orthorhombic HfZr2TiSi8 (Amm2, #38) / PW91 / ΔEf: -0.6 eV/atom
orthorhombic GaAl2Sb2As (Imm2, #44) / r2SCAN / volume per atom: 27 Å³ per atom
trigonal GaAlSb2 (P3m1, #156), under uniaxial strain of +1.5% in the [11-20] direction / PBEsol (remark: doubtful: the gap is so narrow that the bands may be inverted) / hole effective mass (harmonic mean over directions): 0.075 m₀
hexagonal Cs3HBr2 (P-6m2, #187) / PET-MAD-S 1.6 (machine-learned potential) / frequency of the lowest Γ-point optical mode (negative values denote imaginary frequencies): 24.05 cm⁻¹
cubic CsPbBr3 (Pm-3m) / LDA / calculated band gap: 1.1 eV
trigonal SrCeO3 (P3m1, #156), -4.5% equibiaxial strain in (0001), other strain components zero / PBE / mean NN distance: 2.263 Å / shortest Ce nearest-neighbour distance: 2.156 Å / largest Ce–ligand distance in the first coordination shell: 2.480 Å
monoclinic LiYO2 / PBEsol (remark: doubtful) / hole effective mass (harmonic mean over directions): 1.344 m₀
monoclinic Pb8S3Se5 (Pm, #6), +1.6% equibiaxial strain in (001), other strain components zero / HSE06 / calculated direct gap Eg,dir: 0.952 eV